Compound; Symmetry; Case; Functional; Result
hexagonal ZrRhGa; No. 189; (10-10) facet, film thickness 12.5 Å; HSE12s; electronic density of states near the Fermi level (within about 0.2 eV) 0.505 states/eV per atom
HfZr5TiN7; Cm; Cl substituting for N (site 2 of 7), 1 in 21; r²SCAN; "a-axis length 5.602 angstrom; cell length b 3.233 angstrom; cell parameter along the c axis 18.57 angstrom; average distance from the dopant site to its 6 nearest neighbors 2.562 angstrom; change in average atomic volume 2.692 %"